Computed values

Task: estimate the Meep, on r²SCAN with the gap of HSE06 result for TaVO4 (I4_1md).
Answer: WGP extinction ratio at 365 nm 10.6 dB and TM transmittance of the wire-grid polarizer at 365 nm 70 %

Q: What does Meep, on r²SCAN+rVV10 give for Pd2GaTe (Pmmn)?
A: The WGP extinction ratio at 365 nm is 23.6 dB and the TM transmittance of the wire-grid polarizer at 365 nm is 65 %.

Q: What does Meep, on r²SCAN with the gap of VASP's r²SCAN+rVV10 give for LiCu2O2 (Pnma) (gap: own, wavelength: 365, period: 100, width: 30, height: 150)?
A: The WGP extinction ratio at 365 nm is 14.5 dB and the TM transmittance of the wire-grid polarizer at 365 nm is 71 %.

Task: estimate the Meep, on r²SCAN result for HfTi2N (Cmmm).
Answer: WGP extinction ratio at 365 nm 23.5 dB and TM transmittance of the wire-grid polarizer at 365 nm 65 %

Task: estimate the Meep, on r²SCAN result for Ti4MnPd3 (P4/mmm).
Answer: WGP extinction ratio at 365 nm 34.6 dB and TM transmittance of the wire-grid polarizer at 365 nm 65 %

Task: estimate the Meep, on r²SCAN result for Ca3Rh4Ge4 (Immm).
Answer: WGP extinction ratio at 365 nm 18.0 dB and TM transmittance of the wire-grid polarizer at 365 nm 62 %

Q: What does Meep, on r²SCAN give for HfZr3N4 (Pm-3m)?
A: The WGP extinction ratio at 365 nm is 0.0 dB and the TM transmittance of the wire-grid polarizer at 365 nm is 39 %.

Task: estimate the Meep, on r²SCAN result for HfNbB2 (Amm2).
Answer: WGP extinction ratio at 365 nm 34.9 dB and TM transmittance of the wire-grid polarizer at 365 nm 64 %

Task: estimate the Meep, on r²SCAN result for Hf2Mn3Ir (P6_3/mmc) (gap: HSE06, wavelength: 365, period: 100, width: 30, height: 150).
Answer: WGP extinction ratio at 365 nm 32.7 dB and TM transmittance of the wire-grid polarizer at 365 nm 66 %

Task: estimate the Meep, on r²SCAN result for Mn5Ge (Cmmm).
Answer: WGP extinction ratio at 365 nm 28.5 dB and TM transmittance of the wire-grid polarizer at 365 nm 65 %

Task: estimate the Meep, on r²SCAN with the gap of HSE06 result for Rb2CrO3 (C2/c).
Answer: WGP extinction ratio at 365 nm 0.1 dB and TM transmittance of the wire-grid polarizer at 365 nm 96 %

Q: What does Meep, on r²SCAN with the gap of HSE06 give for KCrSnS4 (Pm)?
A: The WGP extinction ratio at 365 nm is 10.7 dB and the TM transmittance of the wire-grid polarizer at 365 nm is 80 %.

Q: What does Meep, on r²SCAN give for KPr3Te4 (P63/mmc)?
A: The WGP extinction ratio at 365 nm is 12.8 dB and the TM transmittance of the wire-grid polarizer at 365 nm is 74 %.

Q: What does Meep, on r²SCAN give for Dy2Sc (P6_3/mmc)?
A: The WGP extinction ratio at 365 nm is 23.3 dB and the TM transmittance of the wire-grid polarizer at 365 nm is 66 %.

Task: estimate the Meep, on r²SCAN result for BaBi2O5 (Cmcm).
Answer: WGP extinction ratio at 365 nm 4.5 dB and TM transmittance of the wire-grid polarizer at 365 nm 78 %

Task: estimate the Meep, on r²SCAN result for TiN.
Answer: WGP extinction ratio at 365 nm 10.8 dB and TM transmittance of the wire-grid polarizer at 365 nm 72 %

Task: estimate the Meep, on r²SCAN result for Cu4HgIn (F-43m).
Answer: WGP extinction ratio at 365 nm 21.0 dB and TM transmittance of the wire-grid polarizer at 365 nm 67 %

Task: estimate the Meep, on r²SCAN+U with the gap of HSE06 result for MnRh2O4 (Fd-3m).
Answer: WGP extinction ratio at 365 nm 6.0 dB and TM transmittance of the wire-grid polarizer at 365 nm 86 %

Task: estimate the Meep, on r²SCAN result for Zr4Ag2O (Fd-3m) (gap: HSE06, wavelength: 365, period: 100, width: 30, height: 150).
Answer: WGP extinction ratio at 365 nm 28.9 dB and TM transmittance of the wire-grid polarizer at 365 nm 66 %

Q: What does Meep, on r²SCAN+U with the gap of HSE06 give for calcite-type MnCO3?
A: The WGP extinction ratio at 365 nm is 0.0 dB and the TM transmittance of the wire-grid polarizer at 365 nm is 96 %.

Q: What does an index that was given by hand give for Hf3CuSi3 (C2/m) (gap: HSE06, wavelength: 365, period: 100, width: 30, height: 150) (remark: with an index that was given by hand)?
A: The WGP extinction ratio at 365 nm is 29.0 dB, the film refractive index at 365 nm is 2.27 and the k_film(365 nm) is 2.86.

Task: estimate the an index that was given by hand result for rock-salt ScBi (Fm-3m) (gap: HSE06, wavelength: 365, period: 100, width: 30, height: 150) (remark: with an index that was given by hand).
Answer: WGP extinction ratio at 365 nm 31.9 dB, TM transmittance of the wire-grid polarizer at 365 nm 68 %, film refractive index at 365 nm 2.35 and k_film(365 nm) 3.24

Q: What does Meep, on r²SCAN give for LiSc3O4 (I4/mmm)?
A: The WGP extinction ratio at 365 nm is -0.1 dB and the TM transmittance of the wire-grid polarizer at 365 nm is 63 %.

Task: estimate the Meep, on r²SCAN with the gap of HSE06 result for RbCr3S5 (C2/m).
Answer: WGP extinction ratio at 365 nm 18.7 dB and TM transmittance of the wire-grid polarizer at 365 nm 72 %

Task: estimate the Meep, on r²SCAN result for Th2SbN2 (I4/mmm).
Answer: WGP extinction ratio at 365 nm 22.0 dB and TM transmittance of the wire-grid polarizer at 365 nm 69 %

Q: What does Meep, on r²SCAN with the gap of HSE06 give for Ba2VO4 (P21/c)?
A: The WGP extinction ratio at 365 nm is 0.5 dB and the TM transmittance of the wire-grid polarizer at 365 nm is 94 %.

Q: What does Meep, on r²SCAN give for SrPdCu (Pnma)?
A: The WGP extinction ratio at 365 nm is 23.4 dB and the TM transmittance of the wire-grid polarizer at 365 nm is 65 %.

Task: estimate the Meep, on r²SCAN result for Th2Hg (I4/mcm).
Answer: WGP extinction ratio at 365 nm 21.5 dB and TM transmittance of the wire-grid polarizer at 365 nm 67 %

Q: What does Meep, on r²SCAN give for La2GdO3 (P-3m1)?
A: The WGP extinction ratio at 365 nm is 6.0 dB and the TM transmittance of the wire-grid polarizer at 365 nm is 50 %.

Q: What does Meep, on r²SCAN with the gap of HSE06 give for AgCrSnSe2S2 (Imm2)?
A: The WGP extinction ratio at 365 nm is 21.0 dB and the TM transmittance of the wire-grid polarizer at 365 nm is 70 %.

Task: estimate the Meep, on r²SCAN result for Cr2TiSe4 (C2/m).
Answer: WGP extinction ratio at 365 nm 21.4 dB and TM transmittance of the wire-grid polarizer at 365 nm 68 %

Task: estimate the Meep, on r²SCAN result for beta-V2N (P-31m).
Answer: WGP extinction ratio at 365 nm 31.7 dB and TM transmittance of the wire-grid polarizer at 365 nm 67 %